Calculated properties

Crystal, Space group, Functional, ΔEf [eV atom⁻¹]
Co2Cu5Ni, "P2/m, No. 10", MACE-MPA-0 (machine-learned potential), 0.08
YNi2GeAs, I4mm, HSE06 hybrid DFT, -0.87